First-principles data

| Crystal | Symmetry | Functional | Result |
|---|---|---|---|
| Ba2Ir2Al3 | C2/m | DFT-r2SCAN | field gradient Vzz (Ba) -21.7 ×10²¹ V/m²; field gradient's asymmetry (Ba) 0.44; quadrupole coupling size (Ba) 124 MHz; highest NQR line (Ba) 63.9 MHz |
| Sr20Ta8O39 | No. 1 | DFT-r2SCAN | mean Bader basin volume (Sr) 16.8 Å³; mean Bader basin volume (Ta) 9.9 Å³; mean Bader basin volume (O) 15.1 Å³ |